ordered AgIn0.5Ga0.5Te2 (space group No. 82)
functional: DFT-r2SCAN
lattice thermal conductivity in its best direction at 300 K by the Boltzmann equation in r2SCAN: 1.75 W/(m K)